rVV10 run on ordered In0.625Ga0.375Te0.25Se0.75 (space group P1), point defect Bi_Se (site 3 of 6), 1-in-12 replacement finished: substitution energy = 1.75 eV
PET-OMat-S (machine-learned potential) run on CaNi4AsP2 (space group P4/mmm), point defect S_P, 1-in-8 replacement finished: substitution energy = 0.38 eV
DFT-LDA run on In2Ga4PAs5 (space group Cm), point defect Pb_In (next to 2 As and 2 P), 1-in-6 replacement (remark: doubtful: it includes the strain energy of another functional's geometry) finished: substitution energy = 1.40 eV
GGA-PBEsol run on alpha-Sn, point defect Lu_Sn, 1-in-32 replacement (remark: doubtful) finished: substitution energy = 1.02 eV
MACE-MPA-0 (machine-learned potential) run on TiCrC2 (space group P6_3/mmc), point defect N_C, 1-in-16 replacement (remark: doubtful: it relaxed to a cell whose proportions differ from the given one's by over 8%) finished: substitution energy = -1.66 eV
r²SCAN+SOC run on Ga5PAs3Sb (space group Cm), Sn substituting for Sb, 1 in 5 (remark: doubtful: it includes the strain energy of another functional's geometry) finished: substitution energy = 0.93 eV
r²SCAN+SOC run on SrCuO2 (space group Cmcm), Sc substituting for Sr, 1 in 8 (remark: doubtful: it includes the strain energy of another functional's geometry) finished: substitution energy = -0.81 eV
GGA-PBEsol run on CrHfAs2 (space group P-3m1), point defect Zr_Hf, 1-in-8 replacement finished: substitution energy = -0.28 eV
GGA-PBEsol run on Y2Co2Zn (space group P4/mbm), point defect Al_Zn, 1-in-6 replacement (remark: doubtful: the cells may be in different spin or electronic states, so their differences needn't come from the stated change) finished: substitution energy = -0.50 eV
r²SCAN+rVV10 run on stannite Cu2HgSiTe4, point defect Pb_Cu, 1-in-10 replacement finished: substitution energy = 1.34 eV
r2SCAN meta-GGA run on Y4OsBr4 (space group C2/c), point defect Co_Os, 1-in-4 replacement finished: substitution energy = 1.41 eV
r2SCAN meta-GGA run on Ag4TeO4S (space group P2_13), point defect P_S, 1-in-4 replacement finished: substitution energy = -2.01 eV